Calculated properties

We ran DFT-r2SCAN on the Ga vacancy-H complex in the near-interface region of Al₂O₃ on (0001) GaN (3.4 Å into the GaN from its (0001) gallium-face interface with Al₂O₃ (interface 1)) (remark: one site in one model; not checked against measurements) and found that its H binding energy, interstitial reference 5.1 Å into the GaN (positive = bound), n-type limit with E_F at the GaN CBM is 3.39 eV.